First-principles data

r2SCAN on r2SCAN+rVV10 geometries run on bare monoclinic HfO2(001), surface Hf atom (bonded to 4 O, and to O and F of the adsorbate; 0.8 Å below the adsorbate-free surface's top heavy atom) beside intact adsorbed hexafluoroacetylacetone (enol), coverage 0.95 per nm² (remark: the surface is metastable, as it has a lower form; at best metastable, as a reacted form is lower; a bond of the surface opens) finished: Hf Bader charge (ground state) = 2.59 e, Bader charge on core-ionised Hf, counting the hole's positive charge = 2.74 e
r2SCAN on r2SCAN+rVV10 geometries run on dried amorphous SiO2, with strained, exposed Si and 1.4 free OH per nm², Hf atom (bonded to 2 H and 12 C) of intact adsorbed HfCp2Me2, coverage 0.69 per nm² (remark: one small patch, and a learned potential made the glass; the surface is metastable, as it has a lower form; partly dissociated, with a bond stretched by over 18%; at best metastable, as a reacted form is lower) finished: Hf Bader charge (ground state) = 2.11 e, Bader charge on core-ionised Hf, counting the hole's positive charge = 1.97 e, increase in the adsorbate's Bader electron population with the core hole (an overestimate of the charge transfer) = 0.11
r²SCAN run on Hf interstitial in a-Ta50C25N25, seeded in the largest open-volume sites and relaxed, site-averaged (remark: a learned potential made the glass) finished: Bader partial charge of hafnium at rest, not at the saddle point = 1.72 e, QTAIM atomic volume of Hf at the equilibrium position = 12.3 Å^3, on-site magnetic moment of hafnium in its relaxed configuration = 0 μ_B, separation of the hafnium atom from its closest neighbor in the relaxed state = 2.14 Å
r2SCAN on r2SCAN+rVV10 geometries run on O(2×1)/Mo(110) with threefold-hollow adsorption at θ_O = 0.5, Hf atom (in C13H17HfO; bonded to O and 10 C, and to O of the surface) of reacted Hf(MeCp)2Me(OMe) (split into C13H17HfO (on Mo and O) and CH3 (on Mo)), θ = 0.55 nm⁻² (remark: other products may be lower) finished: Hf Bader charge (ground state) = 2.29 e, Bader charge on core-ionised Hf, counting the hole's positive charge = 2.07 e, increase in the adsorbate's Bader electron population with the core hole (an overestimate of the charge transfer) = 0.87
r²SCAN run on beta-trisilicon tetranitride, O_N-Hf_Si, charge +1, on the N site with 3 Si at 1.73 Å, atom: Hf with 4 N at 1.97 to 2.76 Å and 1 O at 2.04 Å, part of the defect finished: net Bader charge on Hf in the ground state = 2.34 e
r²SCAN run on bixbyite indium sesquioxide in #206, F_i-Hf_In, charge 0, on the In site with 6 O at 2.13 to 2.23 Å, atom: Hf with 6 O at 2.06 to 2.19 Å and 1 F at 2.10 Å, part of the defect finished: net Bader charge on Hf in the ground state = 2.67 e
r²SCAN run on Hf_Ru substitutional defect in amorphous Ru50Ti50, site average (remark: a learned potential made the glass) finished: Bader charge on the Hf atom = 0.80 e, Bader region volume of the Hf atom = 16.2 Å^3, local moment on the Hf atom = 0 μ_B, dNN of Hf = 2.56 Å
r²SCAN run on Ti2CN in I41/amd, Hf migration by the vacancy mechanism, an ordered alloy, on Ti's site, paired with a vacancy of Ti finished: net Bader charge of the Hf atom in the transition state = 2.11 e, Hf magnetic moment at the saddle point = 0 μ_B, relaxation volume at the saddle point = 9.9 Å^3, shortest Hf-N interatomic distance at the saddle point = 2.16 Å, shortest Hf-C interatomic distance at the saddle point = 2.17 Å
r²SCAN run on α-aluminium oxide, Hf_Al-Ge_Al, charge -2, atom: Hf with 6 O at 1.98 to 2.21 Å, part of the defect finished: net Bader charge on Hf in the ground state = 2.43 e
r2SCAN on r2SCAN+rVV10 geometries run on Si0.5Ge0.5(100) with OH and H coadsorbed at the Si and Ge sites, respectively, of every dimer, on alternate sides of the row, Hf atom (bonded to 4 Cl, and to O of the surface) of intact adsorbed HfCl4, θ = 0.82 nm⁻² (remark: one random arrangement of the alloy; less sure, as electrons probably drifted into a level that the hole pulls down) finished: Bader charge on core-ionised Hf, counting the hole's positive charge = 2.39 e, increase in the adsorbate's Bader electron population with the core hole (an overestimate of the charge transfer) = 0.25
r2SCAN on r2SCAN+rVV10 geometries run on 2×1-reconstructed Ge(100) slab with both atoms of every dimer singly H-terminated, Hf atom (bonded to 4 Cl and H) of intact adsorbed HfCl4, θ = 0.78 nm⁻² (remark: less sure, as electrons probably drifted into a level that the hole pulls down) finished: Bader charge on core-ionised Hf, counting the hole's positive charge = 2.27 e, increase in the adsorbate's Bader electron population with the core hole (an overestimate of the charge transfer) = 0.26